gas-phase negative ion formation via e⁻ + MoF2Cl4 → MoF2Cl3⁻ + Cl / ωB97M-V//ωB97X-D3(BJ) (remark: not checked against measurements; far from the other functionals) / thermodynamic threshold (T = 0 K) -2.98 eV
the gas-phase ion-pair formation e⁻ + Ag(PH3) → Ag⁻ + PH3⁺ + e⁻ / r2SCAN-D4//ωB97X-D3(BJ) (remark: not checked against measurements) / thermodynamic threshold (T = 0 K) 8.78 eV
the gas-phase dissociative electron attachment e⁻ + SnMe3(OMe) → SnMe2(OMe) + CH3⁻ / PBE0-D3(BJ)//ωB97X-D3(BJ) (remark: not checked against measurements) / thermodynamic threshold (T = 0 K) 2.90 eV
gas-phase ion-pair formation e⁻ + InMe2(SMe) → InMe2⁺ + SMe⁻ + e⁻ / ωB97M-V//ωB97X-D3(BJ) (remark: not checked against measurements) / thermodynamic threshold (T = 0 K) 7.16 eV
dissociative electron attachment to gas-phase Ge(SiH3)4 producing Ge(SiH3)3⁻ and SiH3 / CCSD(T)//ωB97X-D3(BJ) (remark: not checked against measurements) / thermodynamic threshold (T = 0 K) 0.46 eV
electron-induced heterolytic cleavage WO2Cl → WOCl⁺ + O⁻ in the gas phase / r2SCAN-D4//ωB97X-D3(BJ) (remark: not checked against measurements) / thermodynamic threshold (T = 0 K) 14.31 eV
the gas-phase dissociative ionization e⁻ + ZnMe2(thf) → ZnMe2⁺ + THF + 2 e⁻, thf: tetrahydrofuran / r2SCAN-D4//ωB97X-D3(BJ) (remark: not checked against measurements) / thermodynamic threshold (T = 0 K) 9.02 eV
gas-phase negative ion formation via e⁻ + PHF2 → PHF⁻ + F / CCSD(T)//ωB97X-D3(BJ) (remark: not checked against measurements) / thermodynamic threshold (T = 0 K) 4.17 eV